First-principles data

With PBEsol, we obtain for L10 PdFe (P = 5 GPa) a lattice parameter a of 2.642 Å, a unit-cell edge length c of 3.681 Å, a density ρ of 10.49 g cm⁻³, a mean nearest-neighbour distance of 2.623 Å, a distance from palladium to the closest atom in its first coordination shell of 2.623 Å and a longest Pd bond length in the first coordination shell of 2.642 Å. When PdFe (L1_0, P4/mmm) at ambient pressure is measured, a = 2.73, c = 3.73 Å (small primitive tetragonal cell). Calculations on RuCuAl4 (space group P4/nmm) (+2% biaxial strain in the (001) plane) with PBE yield a lattice parameter a of 4.218 Å, a unit-cell edge length c of 11.42 Å, a density ρ of 4.454 g cm⁻³, a mean nearest-neighbour distance of 2.539 Å, a distance from copper to the closest atom in its first coordination shell of 2.526 Å and a longest Cu bond length in the first coordination shell of 2.571 Å. Calculations on ordered Co2Si0.25Ge0.75 (space group P-6m2, hexagonal) with r2SCAN yield a lattice parameter a of 3.929 Å, a unit-cell edge length c of 9.848 Å, a density ρ of 9.047 g cm⁻³, a mean nearest-neighbour distance of 2.322 Å, a distance from germanium to the closest atom in its first coordination shell of 2.269 Å and a longest Ge bond length in the first coordination shell of 2.613 Å. Calculations on Ag2Ba2CSe (space group P-6m2, hexagonal) with PBEsol yield a lattice parameter a of 4.355 Å, a unit-cell edge length c of 8.896 Å, a density ρ of 6.607 g cm⁻³, a mean nearest-neighbour distance of 2.721 Å, a distance from carbon to the closest atom in its first coordination shell of 2.514 Å and a longest C bond length in the first coordination shell of 2.514 Å. Calculations on Ti3W3Zr2Si8 (space group Pmm2, orthorhombic) (uniaxial strain ∥ [001]: +1.5%) with PBE yield a lattice parameter a of 3.123 Å, a b of 8.032 Å, a unit-cell edge length c of 10.14 Å, a density ρ of 7.192 g cm⁻³, a mean nearest-neighbour distance of 2.621 Å and a distance from silicon to the closest atom in its first coordination shell of 2.591 Å. With PBEsol, we obtain for RbCs2I3 (space group I4/mmm, tetragonal) a lattice parameter a of 5.338 Å, a unit-cell edge length c of 22.58 Å, a density ρ of 3.777 g cm⁻³, a mean nearest-neighbour distance of 3.723 Å, a distance from rubidium to the closest atom in its first coordination shell of 3.679 Å and a longest Rb bond length in the first coordination shell of 3.775 Å. With PBE, we obtain for Zn4CdSSe4 (space group R3m, rhombohedral) (uniaxial strain ∥ [0001]: -0.75%) a lattice parameter a of 4.079 Å, a unit-cell edge length c of 49.90 Å, a density ρ of 5.003 g cm⁻³, a mean nearest-neighbour distance of 2.459 Å, a distance from sulfur to the closest atom in its first coordination shell of 2.350 Å and a longest S bond length in the first coordination shell of 2.448 Å. With PBEsol, we obtain for ordered W0.25Mo0.75Ru3 (space group Pmm2, orthorhombic) (uniaxial strain ∥ [001]: -3%) a lattice parameter a of 4.337 Å, a b of 5.504 Å, a unit-cell edge length c of 9.132 Å, a density ρ of 12.83 g cm⁻³, a mean nearest-neighbour distance of 2.660 Å and a distance from tungsten to the closest atom in its first coordination shell of 2.667 Å. Calculations on PtSSe (space group P3m1, trigonal) with PBE+D3(BJ) yield a lattice parameter a of 3.679 Å, a unit-cell edge length c of 18.81 Å, a density ρ of 9.224 g cm⁻³ and a mean nearest-neighbour distance of 2.458 Å. Calculations on SrTiO3 (space group P63/mmc) (+3.6% biaxial strain in the (0001) plane) with PBE yield a lattice parameter a of 5.829 Å, a unit-cell edge length c of 13.60 Å, a density ρ of 4.569 g cm⁻³, a mean nearest-neighbour distance of 2.125 Å, a distance from strontium to the closest atom in its first coordination shell of 2.675 Å and a longest Sr bond length in the first coordination shell of 2.935 Å. As measured, unstrained SrTiO3 (tausonite, cubic perovskite, Pm-3m) has a density of 5.12 g/cm³. Calculations on InGaSSe (space group P-6m2) with PBE+D3(BJ) yield a lattice parameter a of 3.808 Å, a unit-cell edge length c of 16.13 Å, a density ρ of 4.848 g cm⁻³, a mean nearest-neighbour distance of 2.511 Å, a distance from gallium to the closest atom in its first coordination shell of 2.414 Å and a longest Ga bond length in the first coordination shell of 2.461 Å. With PBE+D3(BJ), we obtain for SbTaAs2Br2 (space group P3m1, trigonal) (P = 4 GPa) a lattice parameter a of 3.478 Å, a unit-cell edge length c of 12.70 Å, a density ρ of 7.646 g cm⁻³, a mean nearest-neighbour distance of 2.697 Å and a mean radius of the first coordination shell around the bromine site of 3.184 Å.